ZrCrSi (P4/nmm) was studied in r2SCAN, where its highest magnetic moment on any atom equals 2.88 Bohr magnetons, its volume magnetization μ_0M equals 0.00 T, its magnitude of the spin polarization at the Fermi level equals 0.00 % and its magnetic energy difference ΔE = E_other − E_FM (lowest-energy other order) equals -412 meV per magnetic atom. Within r2SCAN, manganese rhenium oxide (MnReO5) (C2/c) is found to have a highest magnetic moment on any atom of 2.93 Bohr magnetons, a volume magnetization μ_0M of 0.00 T and a magnetic energy difference ΔE = E_other − E_FM (lowest-energy other order) of -60 meV per magnetic atom.